[r²SCAN] Li2TiTeO6 [#146]: density = 4.430 g/cm³, mean distance to the nearest neighbour = 1.936 Å, lattice constant a = 5.108 Å, lattice constant c = 14.20 Å, mean distance from Li to its 6 nearest neighbours = 2.200 Å
[SCAN] C15 NbCr2 [Fd-3m], +1.2% uniaxial strain along [110]: theoretical band gap = 0.00 eV
[HSE06] MgNi3S4 [P-43m], on the lattice of MnNi3S4: theoretical band gap = 0.00 eV
[r²SCAN] ScBi2S4Br [#12] (remark: without LO-TO splitting): top optical phonon = 298 cm-1